First-principles data

Calculations on AgCsO (Cmcm) with GGA-PBEsol yield a harmonic mean of the directional hole effective masses of 0.655 m_0.
With GGA-PBE, we obtain for VAl2SbO8 (P3m1) ((1+1) SL) a harmonic mean of the directional hole effective masses of 1.975 m_0.
Calculations on Li2SrTaNbO7 (P4/mmm) (2 + 2 superlattice) with AM05 yield a harmonic mean of the directional hole effective masses of 1.681 m_0.
With DFT-LDA, we obtain for InAlPAs (Pm) a harmonic mean of the directional hole effective masses of 0.174 m_0.
With GGA-PBEsol, we obtain for HfZrTi2O8 (P21) (2 + 2 superlattice) (remark: doubtful) a harmonic mean of the directional hole effective masses of 1.686 m_0.
Calculations on ordered Ge0.5Si0.5O2 (Pmn21) with GGA-PBE yield a harmonic mean of the directional hole effective masses of 1.297 m_0.
With GGA-PBEsol, we obtain for Nb2KRbO6 (P4mm) ((1+1) SL) (remark: doubtful) a harmonic mean of the directional hole effective masses of 1.601 m_0.
Calculations on ordered CdS0.5Se0.5 (P63mc) with GGA-PBEsol yield a harmonic mean of the directional hole effective masses of 0.212 m_0.
Calculations on ceria (CeO2) (Fm-3m) with revPBE yield a harmonic mean of the directional hole effective masses of 1.496 m_0.
With GGA-PBEsol, we obtain for ZnCdMg2Se2S2 (C2/m) ((2+2) SL) a harmonic mean of the directional hole effective masses of 0.448 m_0.
Calculations on Li2TaNbO6 (R3) (2 + 2 superlattice) with GGA-PBEsol yield a harmonic mean of the directional hole effective masses of 2.148 m_0.
With GGA-PBEsol, we obtain for HgCdMgTe3 (Imm2) a harmonic mean of the directional hole effective masses of 0.164 m_0.
Calculations on AlBN2 (P3m1) with GGA-PBEsol yield a harmonic mean of the directional hole effective masses of 0.834 m_0.
With mBJ, we obtain for Zn2CdMgS4 (P3m1) ((1+1) SL) a harmonic mean of the directional hole effective masses of 0.779 m_0.
Calculations on ZrSnSe4 (P3m1) with r²SCAN (remark: doubtful) yield a harmonic mean of the directional hole effective masses of 0.525 m_0.
With PBEsol+D3(BJ), we obtain for In2PAs (P-4m2) (remark: doubtful: the gap is so narrow that the bands may be inverted) a harmonic mean of the directional hole effective masses of 0.050 m_0.
Calculations on ScBN2 (P3m1) with GGA-PBE yield a harmonic mean of the directional hole effective masses of 1.006 m_0.
Calculations on Al2Ga2P2AsSb (Cm) (4 + 4 superlattice) with GGA-PBEsol yield a harmonic mean of the directional hole effective masses of 0.187 m_0.
With GGA-PBEsol, we obtain for Mg3AsP (P-42m) ((2+2) SL) a harmonic mean of the directional hole effective masses of 0.598 m_0.
Calculations on AlGa2BP4 (Pm) with r²SCAN yield a harmonic mean of the directional hole effective masses of 0.320 m_0.
With GGA-PBEsol, we obtain for Pb4TeSSe2 (P4mm) ((1+1) SL) a harmonic mean of the directional hole effective masses of 0.209 m_0.
Calculations on Ca2Sr2As2O (Cmm2) ((2+2) SL) with GGA-PBEsol yield a harmonic mean of the directional hole effective masses of 0.340 m_0.
Calculations on Al2GaInO6 (Pm) ((2+2) SL) with revPBE (remark: doubtful) yield a harmonic mean of the directional hole effective masses of 4.667 m_0.
With DFT-LDA, we obtain for Sn2Ge2SSeTe2 (Pm) ((2+2) SL) (remark: doubtful: the gap is so narrow that the bands may be inverted) a harmonic mean of the directional hole effective masses of 0.208 m_0.